DFT results

MnAgRbCl5 (space group C2/c, monoclinic)
functional: r2SCAN+U+rVV10
distance to the next valence band of its spin: 0.09 eV